Simulation summary

Crystal & Space group & Theory & Result \\
\hline
SrPdCu & P$\bar{6}$m2 & r²SCAN & ε″ (interband, 3 eV) 9.2; ε″ (interband, 5 eV) 4.2 \\
Sc$_{3}$Hf$_{2}$Al$_{3}$ & Immm & r²SCAN & ε″ (interband, 3 eV) 15; ε″ (interband, 5 eV) 7.3 \\
CaPdAu$_{4}$ & F$\bar{4}$3m & r²SCAN & ε″ (interband, 3 eV) 9.0; ε″ (interband, 5 eV) 5.6 \\
LaSnSi & Cmcm & r²SCAN & ε″ (interband, 3 eV) 13; ε″ (interband, 5 eV) 7.7 \\
Ta$_{5}$GeSi$_{2}$ & I4/mcm & r²SCAN & ε″ (interband, 0.5 eV) 61; ε″ (interband, 0.75 eV) 45; ε″ (interband, 1 eV) 34; ε″ (interband, 1.25 eV) 33; ε″ (interband, 1.5 eV) 26; ε″ (interband, 2 eV) 20 \\
Ti$_{4}$InC$_{2}$ & R$\bar{3}$m & r²SCAN & ε″ (interband, 0.5 eV) 39; ε″ (interband, 0.75 eV) 37; ε″ (interband, 1 eV) 27; ε″ (interband, 1.25 eV) 18; ε″ (interband, 1.5 eV) 20; ε″ (interband, 2 eV) 17 \\
MnPdPt$_{2}$ & I4/mmm & r²SCAN & ε″ (interband, 0.5 eV) 110; ε″ (interband, 0.75 eV) 76; ε″ (interband, 1 eV) 41; ε″ (interband, 1.25 eV) 35; ε″ (interband, 1.5 eV) 29; ε″ (interband, 2 eV) 31 \\
Ti3Sb & Pm-3n & r²SCAN & ε″ (interband, 0.5 eV) 60; ε″ (interband, 0.75 eV) 55; ε″ (interband, 1 eV) 42; ε″ (interband, 1.25 eV) 31; ε″ (interband, 1.5 eV) 30; ε″ (interband, 2 eV) 23 \\
YScPt$_{4}$Si$_{2}$ & Amm2 & r²SCAN & ε″ (interband, 0.5 eV) 16; ε″ (interband, 0.75 eV) 14; ε″ (interband, 1 eV) 12; ε″ (interband, 1.25 eV) 16; ε″ (interband, 1.5 eV) 17; ε″ (interband, 2 eV) 19 \\
Ag8In2Ga3 & P2/m & r²SCAN & ε″ (interband, 3 eV) 7.2; ε″ (interband, 5 eV) 3.3 \\
Pt12Al3Sb & P4/mmm & r²SCAN & ε″ (interband, 0.5 eV) 29; ε″ (interband, 0.75 eV) 18; ε″ (interband, 1 eV) 23; ε″ (interband, 1.25 eV) 35; ε″ (interband, 1.5 eV) 36; ε″ (interband, 2 eV) 41 \\
Ti$_{2}$MoZn & P4/mmm & r²SCAN & ε″ (interband, 3 eV) 20; ε″ (interband, 5 eV) 10 \\
La$_{3}$In$_{2}$Al$_{4}$ & C2/m & r²SCAN & ε″ (interband, 0.5 eV) 13; ε″ (interband, 0.75 eV) 11; ε″ (interband, 1 eV) 16; ε″ (interband, 1.25 eV) 22; ε″ (interband, 1.5 eV) 22; ε″ (interband, 2 eV) 16 \\
Zn8GaAl6 & P-3 & r²SCAN & ε″ (interband, 3 eV) 8.1; ε″ (interband, 5 eV) 1.6 \\
Ag$_{4}$Au$_{2}$In$_{3}$ & P$\bar{1}$ & r²SCAN & ε″ (interband, 3 eV) 7.5; ε″ (interband, 5 eV) 3.2 \\
ZrPtAl & P$\bar{6}$2m & r²SCAN & ε″ (interband, 0.5 eV) 60; ε″ (interband, 0.75 eV) 37; ε″ (interband, 1 eV) 27; ε″ (interband, 1.25 eV) 29; ε″ (interband, 1.5 eV) 29; ε″ (interband, 2 eV) 23 \\
VNi$_{12}$Sn$_{3}$ & P4/mmm & r²SCAN & ε″ (interband, 3 eV) 11; ε″ (interband, 5 eV) 8.0 \\
BaAuTe$_{2}$ & I$\bar{4}$2d & r2SCAN+rVV10 & ε″ (interband, 3 eV) 6.6; ε″ (interband, 5 eV) 7.7 \\
MgPdCuZn & F-43m & r²SCAN & ε″ (interband, 3 eV) 5.7; ε″ (interband, 5 eV) 5.2 \\
ThPa$_{3}$O$_{8}$ & R$\bar{3}$m & r²SCAN & ε″ (interband, 3 eV) 0.38; ε″ (interband, 5 eV) 1.0 \\
La$_{4}$MgRu & F$\bar{4}$3m & r²SCAN & ε″ (interband, 0.5 eV) 108; ε″ (interband, 0.75 eV) 72; ε″ (interband, 1 eV) 57; ε″ (interband, 1.25 eV) 40; ε″ (interband, 1.5 eV) 31; ε″ (interband, 2 eV) 21 \\
HfZrCSe & P-3m1 & r²SCAN & ε″ (interband, 3 eV) 7.7; ε″ (interband, 5 eV) 10 \\
Ni7ZnAs2 & I4/mmm & r²SCAN & ε″ (interband, 3 eV) 10; ε″ (interband, 5 eV) 5.4 \\
YAgIn & P$\bar{6}$m2 & r²SCAN & ε″ (interband, 0.5 eV) 11; ε″ (interband, 0.75 eV) 14; ε″ (interband, 1 eV) 24; ε″ (interband, 1.25 eV) 22; ε″ (interband, 1.5 eV) 19; ε″ (interband, 2 eV) 15 \\
InHf$_{2}$Te$_{4}$ & P2/m & r2SCAN+rVV10 & ε″ (interband, 0.5 eV) 6.0; ε″ (interband, 0.75 eV) 2.8; ε″ (interband, 1 eV) 3.3; ε″ (interband, 1.25 eV) 8.6; ε″ (interband, 1.5 eV) 11; ε″ (interband, 2 eV) 9.3 \\
Y$_{3}$Pd$_{7}$Au$_{2}$ & R$\bar{3}$m & r²SCAN & ε″ (interband, 3 eV) 11; ε″ (interband, 5 eV) 6.3 \\
HfPt$_{2}$Zn & I4/mmm & r²SCAN & ε″ (interband, 0.5 eV) 55; ε″ (interband, 0.75 eV) 39; ε″ (interband, 1 eV) 39; ε″ (interband, 1.25 eV) 32; ε″ (interband, 1.5 eV) 25; ε″ (interband, 2 eV) 25 \\
Mg$_{5}$Ir$_{3}$ & Cmmm & r²SCAN & ε″ (interband, 3 eV) 7.4; ε″ (interband, 5 eV) 4.6 \\
LaRu$_{2}$Ga$_{2}$B & P4/mmm & r²SCAN & ε″ (interband, 0.5 eV) 48; ε″ (interband, 0.75 eV) 39; ε″ (interband, 1 eV) 37; ε″ (interband, 1.25 eV) 26; ε″ (interband, 1.5 eV) 15; ε″ (interband, 2 eV) 16 \\
MgZrCoPt & F$\bar{4}$3m & r²SCAN & ε″ (interband, 0.5 eV) 62; ε″ (interband, 0.75 eV) 20; ε″ (interband, 1 eV) 13; ε″ (interband, 1.25 eV) 13; ε″ (interband, 1.5 eV) 18; ε″ (interband, 2 eV) 20 \\
YRhSb & P$\bar{6}$2m & r²SCAN & ε″ (interband, 0.5 eV) 4.8; ε″ (interband, 0.75 eV) 32; ε″ (interband, 1 eV) 18; ε″ (interband, 1.25 eV) 16; ε″ (interband, 1.5 eV) 21; ε″ (interband, 2 eV) 15 \\
Li$_{5}$Mg$_{2}$Ag$_{5}$ & C2/m & r²SCAN & ε″ (interband, 0.5 eV) 126; ε″ (interband, 0.75 eV) 50; ε″ (interband, 1 eV) 26; ε″ (interband, 1.25 eV) 16; ε″ (interband, 1.5 eV) 9.7; ε″ (interband, 2 eV) 4.5 \\